DFT results

Mo3Se3Tl (P63/m) was studied in DFT (PBEsol), where its calculated energy separation between the highest filled and lowest empty states equals 0.000 eV.